r2SCAN meta-GGA gives trigonal Ni1 Pd2 Te6 (10-10) in P-31m, No. 162 (17.9 Å thin film) an E<sub>surf</sub> of 0.59 J/m2.
mBEEF gives As substituting for Te (site 2 of 2) in Cd7S2Se3Te2 in Cm (1 in 6) (remark: doubtful: it includes the strain energy of another functional's geometry) an energy of substitution of 1.42 eV.
GGA-PBEsol gives rhombohedral Pb4 Se1 Sn1 Te4 in R-3m, No. 166 a c<sub>13</sub> of 36.24 GPa, a c<sub>33</sub> of 67.61 GPa, a c<sub>44</sub> of 46.88 GPa, a Poisson's ratio (Hill) of 0.247, a longitudinal wave speed c<sub>L</sub> in a polycrystal of 3.256 km/s and a transverse acoustic velocity v<sub>T</sub> in polycrystalline form of 1.887 km/s.
HSE06 hybrid DFT predicts that tetragonal Mo4 Ta5 W1 (110) in P4/mmm, No. 123 (9.0 Å thin film) (remark: doubtful) has a DOS within ~0.2 eV of E<sub>F</sub> of 0.523 states/eV per atom.